Simulation summary

crystal  space group  system  method  result
orthorhombic Ir3Ni2W3(1 0 0) surface  Amm2  sites: 1  RPA, on RPBE's structures  ΔE_ads of H2O at the RPA level -0.84 eV; ΔE_ads of NH3 at the RPA level -1.30 eV; random-phase approximation (RPA) relative adsorption energy ΔEad(H2O) − ΔEad(NH3) 0.46 eV
hexagonal Ni6BP2(10-10) surface  P-62m  sites: 1  RPA, on RPBE's structures  ΔE_ads of H2O at the RPA level -0.48 eV